Simulation summary

* SrSc2S3O (Cmc2_1): r²SCAN mean separation ⟨d⟩ between sulfur and its 2 closest neighbors 2.561 Å
* SrAu2SnSe3S (P1): GGA-PBEsol mean separation ⟨d⟩ between sulfur and its 2 closest neighbors 2.384 Å
* diphosphorus trisulfide (P2_1/c): HSE06+D3 mean separation ⟨d⟩ between sulfur and its 2 closest neighbors 2.118 Å
* InAlSeS (Cm): r²SCAN mean separation ⟨d⟩ between sulfur and its 2 closest neighbors 2.247 Å, mean separation ⟨d⟩ between selenium and its 2 closest neighbors 2.382 Å